Computed values

Fe3NiB2 (Fmm2), -3% uniaxial strain along [001] | DFT-PBEsol | atomic volume: 8.6 Å3/atom
Sc₄Cr₆RuGe₆ (I4mm) | DFT-PBE | net spin moment: 0.00 Bohr magnetons per atom